DFT results

gas-phase ion-pair formation e⁻ + GaHMe → GaMe⁺ + H⁻ + e⁻ / B2GP-PLYP-D3(BJ)//ωB97X-D3(BJ) (remark: not checked against measurements) / thermochemical threshold energy at 0 K 8.79 eV